Calculated properties

Crystal  Symmetry  System  Functional  Remark  Result
one titanium atom on an unsupported 1T-phase PtSe₂ monolayer with one selenium vacancy on the upper side  -  -  rev-vdW-DF2 on r²SCAN+rVV10 geometries  the same calculation in r2SCAN+rVV10 missed its lab check; a lower state that displaces an atom of the sheet isn't counted  −ΔE_ads at the most stable site, relative to the free atom 6.36 eV
single Co atom on free-standing ML h-BN with an B-rich 5-7 tilt grain boundary (B-B bonds, misorientation 21.8°)  -  -  r²SCAN+rVV10  this method missed its lab check  −ΔE_ads at the most stable site, relative to the free atom 1.37 eV; saddle-point energy for permeation relative to the free atom 0.31 eV; energy at the most stable site relative to bulk Co 3.52 eV; formation energy of the pass-through transition state, referenced to bulk Co 5.21 eV; energy of the most strongly bound site measured from the adatom state on the pristine sheet -0.62 eV; energy relative to an adatom on the pristine sheet at the transition state for passing through 1.07 eV
Y adatom on free-standing O-doped 1H-MoS₂ monolayer (one upper-face S replaced by O)  -  -  RPBE on r²SCAN+rVV10 geometries  the same calculation in r2SCAN+rVV10 missed its lab check  −ΔE_ads at the most stable site, relative to the free atom 2.97 eV; saddle-point energy for permeation relative to the free atom 2.15 eV; energy of the most strongly bound site measured from the adatom state on the pristine sheet -1.18 eV; energy relative to an adatom on the pristine sheet at the transition state for passing through 3.95 eV
Al  Fm-3m  Cu-B pair (Cu on Al's site and interstitial B), 108-site supercell, 2.11 Å apart, sharing no host neighbours, B beside 5 Al  DFT (r2SCAN)  not checked against measurements; may not be converged with the k-mesh  binding energy (positive for attraction) 0.033 eV
single Mg atom on freestanding pristine hexagonal bilayer SiO₂  -  -  HSE06+rVV10 on r²SCAN+rVV10 geometries  the same calculation in r2SCAN+rVV10 missed its lab check  −ΔE_ads at the most stable site, relative to the free atom 0.13 eV; saddle-point energy for permeation relative to the free atom 1.19 eV
one Pd atom on free-standing monolayer h-BN with a four-atom hole (one B and its three neighbours)  -  -  RPBE on r²SCAN+rVV10 geometries  the same calculation in r2SCAN+rVV10 missed its lab check  −ΔE_ads at the most stable site, relative to the free atom 2.91 eV; energy of the most strongly bound site measured from the adatom state on the pristine sheet -2.43 eV
one Al atom on free-standing pristine monolayer h-BN, at 4% biaxial tension  -  -  rev-vdW-DF2 on r²SCAN+rVV10 geometries  the same calculation in r2SCAN+rVV10 missed its lab check  −ΔE_ads at the most stable site, relative to the free atom 0.39 eV; saddle-point energy for permeation relative to the free atom 4.60 eV
cubic Mo  Im3̄m, cubic  Ti_Mo + C_i defect complex, supercell size: 108 sites  PBEsol on rescaled r²SCAN geometries  not checked against measurements; the interaction reaches far, so further shells and periodic images may matter  binding energy of the lowest-energy configuration found (positive = attractive) 0.272 eV
one Ni atom on a suspended 1H-MoS₂ monolayer having a single upper-face S vacancy, with 4% biaxial tensile strain  -  -  HSE06+rVV10 on r²SCAN+rVV10 geometries  the same calculation in r2SCAN+rVV10 missed its lab check  −ΔE_ads at the most stable site, relative to the free atom 3.85 eV; saddle-point energy for permeation relative to the free atom -1.83 eV; energy of the most strongly bound site measured from the adatom state on the pristine sheet -1.39 eV; energy relative to an adatom on the pristine sheet at the transition state for passing through 0.63 eV
Ir adatom on free-standing O-doped 1H-TaS₂ monolayer (one upper-face S replaced by O)  -  -  RPBE on rev-vdW-DF2 geometries  the same calculation in r2SCAN+rVV10 missed its lab check  −ΔE_ads at the most stable site, relative to the free atom 5.79 eV; saddle-point energy for permeation relative to the free atom -2.49 eV; energy of the most strongly bound site measured from the adatom state on the pristine sheet -1.31 eV; energy relative to an adatom on the pristine sheet at the transition state for passing through 1.99 eV
one K atom on suspended single-layer h-BN with a double vacancy  -  -  HSE06+rVV10 on r²SCAN+rVV10 geometries  the same calculation in r2SCAN+rVV10 missed its lab check  −ΔE_ads at the most stable site, relative to the free atom 3.76 eV; saddle-point energy for permeation relative to the free atom 1.17 eV; energy of the most strongly bound site measured from the adatom state on the pristine sheet -3.57 eV; energy relative to an adatom on the pristine sheet at the transition state for passing through 1.36 eV
one cobalt atom on an unsupported 1T-phase TiS₂ monolayer with one sulfur vacancy on the upper side  -  -  HSE06+rVV10 on r²SCAN+rVV10 geometries  the same calculation in r2SCAN+rVV10 missed its lab check  −ΔE_ads at the most stable site, relative to the free atom 2.54 eV; saddle-point energy for permeation relative to the free atom -2.11 eV; energy of the most strongly bound site measured from the adatom state on the pristine sheet 0.67 eV; energy relative to an adatom on the pristine sheet at the transition state for passing through 1.11 eV
cubic Cu  Fm3̄m, cubic  Mo_Cu + N_i defect complex, supercell size: 108 sites  DFT (r2SCAN)  not checked against measurements  binding energy of the lowest-energy configuration found (positive = attractive) 1.361 eV
Bi on free-standing graphene with a quadruple vacancy formed by removing one C and its three nearest neighbours  -  -  HSE06+rVV10 on r²SCAN+rVV10 geometries  the same calculation in r2SCAN+rVV10 missed its lab check  −ΔE_ads at the most stable site, relative to the free atom 1.91 eV; saddle-point energy for permeation relative to the free atom 0.30 eV; energy of the most strongly bound site measured from the adatom state on the pristine sheet -1.72 eV; energy relative to an adatom on the pristine sheet at the transition state for passing through 0.50 eV
one strontium atom on an unsupported, defect-free monolayer of InSe  -  -  RPBE on r²SCAN+rVV10 geometries  the same calculation in r2SCAN+rVV10 missed its lab check; may not be converged; a lower state that displaces an atom of the sheet isn't counted  −ΔE_ads at the most stable site, relative to the free atom 0.91 eV
single Ag adatom on free-standing pristine graphene  -  -  rev-vdW-DF2 on r²SCAN+rVV10 geometries  the same calculation in r2SCAN+rVV10 missed its lab check  −ΔE_ads at the most stable site, relative to the free atom 0.16 eV; saddle-point energy for permeation relative to the free atom 10.60 eV
one W atom on free-standing monolayer 1H-WS2 with one W vacancy  -  -  RPBE on r²SCAN+rVV10 geometries  the same calculation in r2SCAN+rVV10 missed its lab check  −ΔE_ads at the most stable site, relative to the free atom 14.03 eV; energy of the most strongly bound site measured from the adatom state on the pristine sheet -13.22 eV
one Zn atom on defect-free freestanding single-layer 1T-PtSe₂  -  -  HSE06+rVV10 on r²SCAN+rVV10 geometries  the same calculation in r2SCAN+rVV10 missed its lab check; may not be converged  −ΔE_ads at the most stable site, relative to the free atom 0.60 eV; saddle-point energy for permeation relative to the free atom 1.43 eV
one Bi atom on free-standing monolayer h-BN with a four-atom hole (one N and its three neighbours) whose 6 rim atoms are replaced by O  -  -  HSE06+rVV10 on r²SCAN+rVV10 geometries  the same calculation in r2SCAN+rVV10 missed its lab check  −ΔE_ads at the most stable site, relative to the free atom 0.23 eV; saddle-point energy for permeation relative to the free atom 2.22 eV; energy of the most strongly bound site measured from the adatom state on the pristine sheet -0.04 eV; energy relative to an adatom on the pristine sheet at the transition state for passing through 2.40 eV
one iridium atom on an unsupported, defect-free monolayer of GaSe  -  -  r²SCAN+rVV10  this method missed its lab check  −ΔE_ads at the most stable site, relative to the free atom 5.90 eV; energy at the most stable site relative to bulk Ir 1.68 eV
one Cr atom on free-standing graphene with a divacancy  -  -  rev-vdW-DF2 on r²SCAN+rVV10 geometries  the same calculation in r2SCAN+rVV10 missed its lab check  −ΔE_ads at the most stable site, relative to the free atom 5.07 eV; saddle-point energy for permeation relative to the free atom -4.57 eV; energy of the most strongly bound site measured from the adatom state on the pristine sheet -4.66 eV; energy relative to an adatom on the pristine sheet at the transition state for passing through -4.17 eV
Rh single atom on free-standing 1L 1T-PtSe₂ with one V_Pt  -  -  HSE06+rVV10 on r²SCAN+rVV10 geometries  the same calculation in r2SCAN+rVV10 missed its lab check; a much deeper state that heals the lattice may be missing; a lower state that displaces an atom of the sheet isn't counted  −ΔE_ads at the most stable site, relative to the free atom 6.21 eV; energy of the most strongly bound site measured from the adatom state on the pristine sheet -3.73 eV
Sn single atom on defective free-standing graphene with one C vacancy  -  -  RPBE on r²SCAN+rVV10 geometries  the same calculation in r2SCAN+rVV10 missed its lab check  −ΔE_ads at the most stable site, relative to the free atom 3.97 eV; saddle-point energy for permeation relative to the free atom 0.83 eV; energy of the most strongly bound site measured from the adatom state on the pristine sheet -4.00 eV; energy relative to an adatom on the pristine sheet at the transition state for passing through 0.80 eV
single Al adatom on suspended graphene containing a H-passivated divacancy, one H on each of its 4 edge atoms  -  -  r²SCAN+rVV10  this method missed its lab check  −ΔE_ads at the most stable site, relative to the free atom 1.33 eV; saddle-point energy for permeation relative to the free atom 0.23 eV; energy at the most stable site relative to bulk Al 2.41 eV; formation energy of the pass-through transition state, referenced to bulk Al 3.96 eV; energy of the most strongly bound site measured from the adatom state on the pristine sheet -0.26 eV; energy relative to an adatom on the pristine sheet at the transition state for passing through 1.30 eV